Computed values

m-ZrO2, fluorine–hydrogen defect pair (F(O)–H(i)), charge +1, spin 1/2, on the O site with 3 Zr at a mean 2.09 Å, about C1 symmetry, nucleus: Zr with 7 O at 2.08 to 2.25 Å, 3.25 Å from the atom with the most spin | HSE (remark: hardly checked against measurements for such a metal; this charge is never the stable one; the orbital term is left out, and may be large; the isotropic part lacks core polarization) | axial ⁹¹Zr hyperfine coupling b (A∥ = a + 2b) -4.95 MHz